First-principles data

At the DD-PBE0 level, a-In-Ga-O (In:Ga = 1:5) containing an O_i defect (at a site where it rests at charge 0 as a peroxide ion, with O bonded to Ga at 1.86 Å, Ga at 2.35 Å, and O bonded to Ga at 2.04 Å, Ga at 2.19 Å, In at 2.32 Å) (remark: a learned potential made the glass; not checked against measurements, and a related check on crystals missed; one site in one model; includes a lasting rearrangement of the glass) shows a trap depth Ec − Et (2−/0) of 1.88 eV and a trap level Et − Ev (2−/0) of 2.57 eV.
At the DFT (PBEsol) level, Mg randomly substituted for Al in RhAl [Pm-3m] (11.8 per 100 lattice sites, or 24% of the Al sites) shows a Fermi-level DOS per atom of 0.20 states/(eV atom).
At the DFT-LDA level, wurtzite GaN with Mg on 16.7% of the cation sites and Zr on 16.7% of the cation sites ((0001) film at -2% biaxial strain, one quasi-random Ga32Mg8Zr8N48 cell, uniform polarization reversal through the layered hexagonal structure) (remark: not checked against measurements) shows a ferroelectric switching barrier of 443.2 meV per formula unit, an energy of the switched state relative to the initial state, with the dopant sites unchanged of -1.4 meV per formula unit and a spontaneous polarization Ps (half the switched charge along c) of 131.1 μC/cm2.
At the TASK on r2SCAN geometries level, F-43m AlSb containing 5.4×10²⁰ cm⁻³ of Si_Al defects (3.12% of Al sites) (periodic array of neutral dopants, at the undoped r2SCAN+rVV10 lattice, no spin-orbit coupling) (remark: not checked against measurements) shows a magnetic moment per dopant atom of 0.80 μ_B, a local magnetic moment of Si of 0.13 μ_B and a magnetic moment on the nearest neighbors of Si of 0.21 μ_B.
According to r2SCAN meta-GGA, a Ga atom (bonded to 5 O; to 6 O without the defect; 2.21 Å from the defect) at an O vacancy holding two H (charge +2; as one H on metal and a hydroxyl; the missing O was bonded to 1 In, 1 Ga and 2 Zn; nearest metals Zn at 1.9 Å, Zn at 2.0 Å, Ga at 2.2 Å, In at 2.4 Å and Ga at 3.5 Å) in amorphous In-Ga-Zn oxide (In:Ga:Zn = 1:4:1) (remark: not checked against measurements; a learned potential made the glass; the structure isn't a minimum in HSE06; without the cell's charged background, about 0.2 eV higher per unit of positive charge; with the core hole its sign may differ) has an initial-state Ga 1s core-level binding energy shift relative to the Ga average in the defect-free film of 0.45 eV and a change in the atom's initial-state Ga 1s binding energy on introducing the defect of 0.11 eV.
According to harmonic transition-state theory on RPBE//rev-vdW-DF2, the reaction Al(C2H5)* → Al* + C2H5* on Al/Cu-terminated θ-CuAl2(101) has a log10 k_fwd (s⁻¹) at 200 °C of 2.2, a log10 k_fwd (s⁻¹) at 300 °C of 4.0, a log10 k_fwd (s⁻¹) at 400 °C of 5.2 and a log10 of the site-normalized backward rate constant in s⁻¹ at unit coverages, 300 °C of 6.1.
At the binary-encounter-Bethe (BEB) theory on G0W0 levels//ωB97X-D3(BJ) level, gaseous P(OH) (name: hydroxophosphorus) (remark: not checked against measurements) shows a total electron-impact ionization cross section at 10 eV of 0.205 Å², a total electron-impact ionization cross section at 12 eV of 0.611 Å², a total electron-impact ionization cross section at 15 eV of 1.27 Å², a total electron-impact ionization cross section at 20 eV of 2.47 Å², a total electron-impact ionization cross section at 30 eV of 4.15 Å² and a total electron-impact ionization cross section at 50 eV of 5.42 Å².
According to r2SCAN on HSE06 geometries, a complex of an Al-on-Hf substitution and an interstitial Cu atom (Al_Hf–Cu_i) in monoclinic HfO2 [P21/c] (charge +1, spin 1/2, about C1 symmetry) has a spin population summed over all Al atoms of 0.00 electrons, a spin population summed over all Cu atoms of 0.59 electrons, a spin population summed over all Hf atoms of -0.01 electrons and a spin population summed over all O atoms of 0.41 electrons.
According to DD-RSH-CAM, an Ag-on-Al substitution (Ag_Al) in rhombohedral perovskite LaAlO3 has a ZPL position for electron capture by a center of charge 0 of 3.60 eV, a reorganisation energy λ for electron capture by a centre of charge 0 of 1.19 eV, a mean phonon energy of the q → q − 1 electron-capture transition with q = 0 of 82 meV, a Huang–Rhys factor (lower bound) for electron capture in the 0 charge state of 14.5, a classical electron capture barrier for charge state 0 of 1.23 eV and a peak emission energy Eem for electron capture at charge 0 (if radiative) of 2.41 eV.
According to DFT (PBEsol), polar orthorhombic (Pca21) Hf0.5Zr0.5O2 with Ba on 6.25% of the cation sites and Ta on 12.5% of the cation sites (stress-free, one quasi-random Hf13Zr13Ta4Ba2O64 cell, uniform polarization reversal through the tetragonal structure) (remark: not checked against measurements) has a ferroelectric switching barrier of 37.3 meV per formula unit, an energy of the switched state relative to the initial state, with the dopant sites unchanged of -15.4 meV per formula unit and a spontaneous polarization Ps (half the switched charge along c) of 53.2 μC/cm2.
According to r2SCAN meta-GGA, an O vacancy with added N near the interface of amorphous SiO2 on amorphous InGaZnO4 (2.2 Å into the amorphous InGaZnO4 from interface 2) (remark: one site in one model; the glass itself may hold the carrier; the passivant doesn't stay bonded at the defect; includes a wider rearrangement of the stack; an unsure charge correction; the same calculation in HSE06 missed its lab check) has an Et − Ev (+5/+4), a-InGaZnO4 of 0.63 eV and an Et − Ev (+4/0), a-InGaZnO4 of 0.93 eV.
According to r2SCAN meta-GGA, TaN [P-62m] (ε-phase structure, in tension along [0001], other stresses relaxed) (remark: past the first instability in r2SCAN) has a stored elastic energy at 20% elongation of 557.5 meV per atom, a stored elastic energy at 22.5% elongation of 671.4 meV per atom, a stored elastic energy at 25% elongation of 790.6 meV per atom, a stored elastic energy at 27.5% elongation of 914.1 meV per atom, a stored elastic energy at 30% elongation of 1041.0 meV per atom and a stored elastic energy at 32.5% elongation of 1169.9 meV per atom.
At the r2SCAN meta-GGA level, an In atom (bonded to 5 O; 2.58 Å from the defect) at interstitial H (charge +1; as a hydroxyl; nearest metals Ga at 2.5 Å, In at 2.6 Å, Ga at 2.6 Å, In at 2.7 Å and In at 2.9 Å) in non-crystalline In-Ga oxide of metal composition In:Ga = 1:2 (remark: such values missed their lab check, which had only other elements; a learned potential made the glass) shows a C_Q(¹¹⁵In) of 218 MHz and an EFG tensor asymmetry of 0.76.
According to r2SCAN on HSE06 geometries, W on In's site next to Zn on Ga's site in InGaZnO4 [P2/m] (Ga and Zn ordered in rows, charge 0, spin 1, on the In site with 6 O at a mean 2.19 Å, about Cs symmetry, nucleus: Zn with 4 O at 1.93 to 2.05 Å, 3.56 Å from the atom with the most spin, mean of 2 alike) (remark: sensitive to the k-mesh) has a quadrupole coupling constant of ⁶⁷Zn of 11.2 MHz and a site spin magnetisation (Voronoi-cell integration) of 0.002 electrons.
At the r2SCAN meta-GGA level, MgZnO2 (space group 26, Pmc2₁) with an Si concentration of 6.6×10²⁰ cm⁻³ on Zn sites (3.12% of them) (ordered alloy, periodic array of neutral dopants, at the undoped r2SCAN lattice, no spin-orbit coupling) (remark: not checked against measurements) shows a band velocity renormalization v/v_undoped at the Fermi surface (corrected for Brillouin-zone folding) of 1, a spectral weight of the band crossing EF after unfolding of 95 %, a Si contribution to the band at the Fermi level of 0.5 % and a Fermi-surface band character from the original atom on the dopant site, before substitution of 1.0 %.
According to r2SCAN+rVV10, an unsupported (001) nanosheet comprising 6 cationic layers of antipolar Pbca-ZrO2 (indexed on a 10.1 × 5.3 × 5.1 Å cell, bare, doped with 1 La for Zr and 1 interstitial H per 53 Å² cell, dopants in the second cation layer) (remark: this method missed its lab check; includes a rearrangement of a face with the dopants in the middle) has a segregation energy, E(La at site) − E(La at slab centre) of -0.961 eV per La.